First-principles data

amorphous HfO2 with 6.7 OH per nm², carrying the product of O-H* + RuCpEt(CO)2 → O-RuEt(CO)2* + CpH, reaction RuEt(CO)2* + H2 → RuH(CO)2* + C2H6, 1.19 nm² cell, gas at 10 Pa by transition-state theory on HSE06-D3(BJ)//r2SCAN+rVV10 (remark: not checked against measurements; one patch of a glass that a learned potential made; the precursor's own reaction is doubtful) → log10 of the net rate per site in s⁻¹ at 150 °C, ignoring competing reactions -1.6, log10 of the net rate per site in s⁻¹ at 250 °C, ignoring competing reactions -0.7, log10 of the net rate per site in s⁻¹ at 350 °C, ignoring competing reactions -0.1, log10 of the net rate per site in s⁻¹ at 450 °C, ignoring competing reactions 0.3